Simulation summary

[r2SCAN] EuZnH4 [Pnma]: average net Bader charge per Eu atom = 1.51 e, average net Bader charge per Zn atom = 0.61 e, average net Bader charge per H atom = -0.53 e
[r2SCAN] MnTiSi2 [Immm, #71]: average net Bader charge per Ti atom = 1.37 e, average net Bader charge per Mn atom = -0.17 e, average net Bader charge per Si atom = -0.60 e
[r2SCAN] TaCr [P63/mmc]: average net Bader charge per Ta atom = 0.29 e, average net Bader charge per Cr atom = -0.29 e
[r2SCAN] Bi3ZnHf5 [P6_3/mcm, #193]: average net Bader charge per Hf atom = 1.07 e, average net Bader charge per Zn atom = -1.23 e, average net Bader charge per Bi atom = -1.38 e
[r2SCAN] La2PtGe6 [C2/m]: average net Bader charge per La atom = 1.50 e, average net Bader charge per Pt atom = -1.12 e, average net Bader charge per Ge atom = -0.31 e
[r2SCAN] CaNpRh5P2 [P4/mmm]: average net Bader charge per Ca atom = 1.43 e, average net Bader charge per Np atom = 1.44 e, average net Bader charge per Rh atom = -0.46 e, average net Bader charge per P atom = -0.27 e
[r2SCAN] RuZn2La3Sr3O12 [Cm, #8]: average net Bader charge per Sr atom = 1.60 e, average net Bader charge per La atom = 2.10 e, average net Bader charge per Zn atom = 1.35 e, average net Bader charge per Ru atom = 2.07 e, average net Bader charge per O atom = -1.32 e
[r2SCAN] Y3Au4Ga2 [C2/m]: average net Bader charge per Y atom = 1.79 e, average net Bader charge per Au atom = -1.33 e, average net Bader charge per Ga atom = -0.04 e
[r2SCAN] ScNi2Rh [P4/mmm]: average net Bader charge per Sc atom = 1.54 e, average net Bader charge per Ni atom = -0.34 e, average net Bader charge per Rh atom = -0.86 e
[r2SCAN] IrRuZrY [P4mm, #99]: average net Bader charge per Y atom = 1.62 e, average net Bader charge per Zr atom = 1.68 e, average net Bader charge per Ru atom = -1.52 e, average net Bader charge per Ir atom = -1.77 e
[r2SCAN+U+rVV10] NaYCoCl6 [P-31c]: average net Bader charge per Na atom = 0.89 e, average net Bader charge per Y atom = 2.19 e, average net Bader charge per Co atom = 1.29 e, average net Bader charge per Cl atom = -0.73 e
[r2SCAN] GdFrO2 [P6_3/mmc, #194]: average net Bader charge per Fr atom = 0.79 e, average net Bader charge per Gd atom = 2.10 e, average net Bader charge per O atom = -1.44 e
[r2SCAN] AlCuCa2 [Amm2, #38]: average net Bader charge per Ca atom = 1.31 e, average net Bader charge per Cu atom = -2.01 e, average net Bader charge per Al atom = -0.61 e
[r2SCAN] Zn11CoY [C2/m, #12]: average net Bader charge per Y atom = 1.64 e, average net Bader charge per Co atom = -0.31 e, average net Bader charge per Zn atom = -0.12 e
[r2SCAN+rVV10] Bi3Pd5Ba2 [Ibam, #72]: average net Bader charge per Ba atom = 1.30 e, average net Bader charge per Pd atom = -0.54 e, average net Bader charge per Bi atom = 0.04 e
[r2SCAN] Au4Ca5 [P2_1/c, #14]: average net Bader charge per Ca atom = 1.37 e, average net Bader charge per Au atom = -1.72 e
[r2SCAN] Ag2LiF4 [Fddd, #70]: average net Bader charge per Li atom = 0.91 e, average net Bader charge per Ag atom = 1.02 e, average net Bader charge per F atom = -0.73 e
[r2SCAN+rVV10] Mo6YTe8 [R-3, #148]: average net Bader charge per Y atom = 1.84 e, average net Bader charge per Mo atom = 0.57 e, average net Bader charge per Te atom = -0.65 e
[r2SCAN] IrNi5Ti2 [Pbam, #55]: average net Bader charge per Ti atom = 1.50 e, average net Bader charge per Ni atom = -0.38 e, average net Bader charge per Ir atom = -1.11 e
[r2SCAN] Ni2Sc2Si [C2/c, #15]: average net Bader charge per Sc atom = 1.53 e, average net Bader charge per Ni atom = -1.16 e, average net Bader charge per Si atom = -0.75 e
[r2SCAN] Cu2Hg2SF6 [Fd-3m]: average net Bader charge per Cu atom = 1.41 e, average net Bader charge per Hg atom = 0.97 e, average net Bader charge per S atom = -0.34 e, average net Bader charge per F atom = -0.74 e
[r2SCAN] InAuPd2Sc4 [R-3m, #166]: average net Bader charge per Sc atom = 1.57 e, average net Bader charge per Pd atom = -1.65 e, average net Bader charge per Au atom = -1.95 e, average net Bader charge per In atom = -1.03 e
[r2SCAN] alpha-BeH2 [Ibam]: average net Bader charge per Be atom = 1.66 e, average net Bader charge per H atom = -0.83 e
[r2SCAN] Ga3Pt4RhLa2 [P-4m2, #115]: average net Bader charge per La atom = 1.65 e, average net Bader charge per Rh atom = -0.34 e, average net Bader charge per Pt atom = -1.08 e, average net Bader charge per Ga atom = 0.46 e